Computed values

Compound & Space group & Method & Remark & Energy of formation [eV/atom] \\
\hline
trigonal YSc$_{2}$S$_{3}$ & #164 & HSE06 & - & -2.08 \\
monoclinic HfSn$_{3}$S$_{6}$Se$_{2}$ & #12 & r2SCAN & - & -0.76 \\
orthorhombic La$_{2}$Al$_{3}$Ga & #25 & r2SCAN+D3(BJ) & - & -0.59 \\
Zr2AgSi & P4/mmm & HSE06 & - & -0.31 \\
rhombohedral KLi$_{2}$Cu$_{3}$P$_{2}$ & #166 & PET-OMAD-S (machine-learned potential) & - & -0.37 \\
monoclinic TiMoC & #8 & PBEsol & - & -0.54 \\
cubic CaAuCu$_{4}$ & #216 & PET-MAD-S 1.6 (machine-learned potential) & - & -0.22 \\
orthorhombic TiNb$_{2}$Sn & #40 & vdW-DF3-opt1 & doubtful: it includes the strain energy of another functional's geometry & -0.23 \\